Calculations on the reaction ZrH2* + F* + H2(g) → ZrH3* + HF(g) at a top Zr atom (originally bonded to 6 F; already out on the surface, 6.4 Å from its lattice site) on m-ZrO2(-111) fluorinated to 18.0 F per nm² (on a reconstructed surface, cell area 1.33 nm²) with HSE06-D3(BJ)//r2SCAN+rVV10 (remark: not checked against measurements; includes a rearrangement of the surface; the surface has many rebuilt forms, and lower ones may exist; the surface is metastable, as it has a lower form) yield a ligand-uptake reaction energy of 1.39 eV.
Calculations on the reaction Al(CH3COO)* + F* + CH3COOH(g) → Al(CH3COO)2* + HF(g) at the added Al atom (originally bonded to 5 F) on α-AlF3(01-12) decorated with a single added AlF3 unit (1.92 nm² slab cell) with HSE06-D3(BJ)//r2SCAN+rVV10 (remark: not checked against measurements; a state may be metastable) yield a ligand-uptake reaction energy of -0.88 eV.